Q: What does HSE06 on r²SCAN geometries give for a Zn atom (bonded to 4 O; 3.44 Å from the defect) (the higher in coupling of 2 such) at an O vacancy holding two H (charge +2; as one H on metal and a hydroxyl; the missing O was bonded to 2 Ga and 1 Zn; nearest metals Zn at 1.7 Å, Ga at 1.8 Å, Ga at 3.0 Å, Ga at 3.1 Å and Ga at 3.6 Å) in amorphous GaZnO_x (Ga/Zn = 1/1) (remark: such values missed their lab check; a learned potential made the glass; includes a lasting rearrangement of the glass)?
A: The quadrupole coupling C_Q of ⁶⁷Zn is 23.1 MHz.

Task: estimate the r²SCAN result for a Zn atom (bonded to 4 O; 3.78 Å from the defect) at an O vacancy (charge 0; the missing O was bonded to 4 Zn; nearest metals Zn at 1.7 Å, Zn at 1.8 Å, Zn at 2.0 Å, Zn at 3.1 Å and Zn at 3.3 Å) in amorphous Ga-Zn oxide (Ga:Zn = 1:2) (remark: such values missed their lab check; a learned potential made the glass).
Answer: quadrupole coupling C_Q of ⁶⁷Zn 19.7 MHz and field-gradient asymmetry η 0.66